Q: What does r²SCAN give for La₂₁Fe₈Sn₇C₁₂ [Fm-3m, cubic]?
A: The highest spin moment in any atom-centred sphere is 1.79 μ_B and the ΔE (lowest non-altermagnetic order minus lowest altermagnetic order) is -14 meV per magnetic atom.

Task: estimate the r2SCAN+U result for Na₂TlPuBr₈ [P2/m, monoclinic].
Answer: highest spin moment in any atom-centred sphere 4.79 μ_B